Simulation summary

- lithium thallium iodide LiTl4I5 in #166: HSE06 theoretical smallest direct gap 2.74 eV, theoretical E_g^SOC 1.88 eV, theoretical spin-orbit-corrected direct band-gap energy 2.37 eV